Simulation summary

SnSi5 (P3m1), -1.5% biaxial strain in the (0001) plane by optB88-vdW => V/N 22 Å³ per atom
ZrTi3Sb2P2 (P3m1) by r2SCAN => V/N 19 Å³ per atom
GeSi2 (I-4m2, No. 119), [001] axis strained uniaxially by +1.2% by r2SCAN => V/N 21 Å³ per atom
ordered TiTa2.5Nb0.5 (I4/mmm, No. 139) by r2SCAN => V/N 18 Å³ per atom